Calculated properties

Crystal	Symmetry	Case	Method	Remark	Result
La₂RhNi₃Si₄	P4̄m2	neutral interstitial O atom, 30-atom simulation cell	LDA+U	-	density of states within about 0.4 eV of the Fermi level 0.532 states/eV per atom
Mo₃Se₂S₂Te₂	Cm	-	rVV10	-	bulk modulus 48 GPa
YbAl3	-	(311) film, about 8 Å thick, with Pb for the outermost Al	MS-PBEl	-	density of states within about 0.2 eV of the Fermi level 0.528 states/eV per atom
NiCu2Sn4	C2/m	-	DFT-r2SCAN	-	density of states within about 0.2 eV of the Fermi level 0.322 states/eV per atom
KFeSSe	P2	neutral Se monovacancy, 32-atom simulation cell	DFT-PBEsol	doubtful: it relaxed to a cell whose proportions differ from the given one's by over 8%	net spin moment of the cell 0.000 μB; largest spin moment on one atom 2.617 μB
ordered Ge₀.₁₂₅Si₀.₈₇₅	Pmn2₁	P substitutional on Ge, 1 of 4 replaced	DFT-PBEsol	doubtful	substitution energy 0.09 eV
MnPt₇Si₂	I4/mmm	(100)-oriented surface, film thickness 5.9 Å	DFT-PBEsol	not the ground state	net magnetic moment 0.44 μB/atom
La2AuGe	Fm-3m	-	DFT-r2SCAN	-	lattice constant a 7.548 Å; density 8.455 g/cm³; mean distance to the nearest neighbour 3.268 Å; shortest distance between two atoms 3.268 Å
RhAuCuZn	F4̄3m	(110)-oriented surface, film thickness 6.4 Å	DFT-HSE06	doubtful	work function 4.78 eV
Cr₂Ag₂SbS₆	C2/m	-	DFT (LDA)	doubtful: the gap is so narrow that the bands may be inverted	hole mass (harmonic mean over directions) 0.797 m_e
yttrium bromide	-	ultrathin sheet	DFT-r2SCAN	-	lattice constant a 7.179 Å; height between the outermost atoms 3.199 Å
InAl₄AsSb₄	R3m	-	MS1	-	hole mass (harmonic mean over directions) 0.179 m_e
RbKMg₆Cd₂P₆	Fmm2	-	PET-MAD-S 1.6+D3(BJ) (machine-learned potential)	-	volume 23.6 Å³/atom
CoCrP₂	P2₁/m	-	PET-OMat-S (machine-learned potential)	-	formation energy -0.57 eV/atom
Sc₃BiSeS₅	P2₁/m	-	DFT-PBEsol	-	energy of mixing from Sc3BiS6 and Sc3BiSe6 in the P21/m structure -1.478 meV/atom
TiMo₂Al₈	Cm	neutral Al monovacancy (site 3 of 8), 33-atom simulation cell	DFT-r2SCAN	-	density of states within about 0.4 eV of the Fermi level 0.413 states/eV per atom